Computed values

r2SCAN meta-GGA run on Cu impurity at the (112̄1) symmetric tilt boundary with [11̄00] tilt axis in hexagonal close-packed Ru, 1 solute atom per 0.84 nm² (remark: not checked against measurements; the host has moments that may be an artifact) finished: FS segregation energy with the solute in its most stable site on either fracture surface, substitutional site in bulk Ru as zero (negative = bound) = -1.43 eV